First-principles data

At the r2SCAN meta-GGA level, Ir₃MnCa₂Si₄ (space group P-4m2, #115) shows a 3d-projected local density of states at the Fermi level per eV per calcium atom of 0.32, a 3d-projected local density of states at the Fermi level per eV per manganese atom of 0.66, a 5d-projected local density of states at the Fermi level per eV per iridium atom of 0.51 and a 3p-projected local density of states at the Fermi level per eV per silicon atom of 0.38.